First-principles data

Task: estimate the r2SCAN result for In4NSb3 in R3m.
Answer: mean atomic volume 30.0 A^3/atom